DFT results

Crystal & Symmetry & Theory & Remark & Mixing energy relative to SrWO4 and CaWO4 in the P2/c structure [meV atom⁻¹] \\
\hline
W2CaSrO8 & P2 & HSE06 hybrid DFT & doubtful: it includes the strain energy of another functional's geometry & 8.833 \\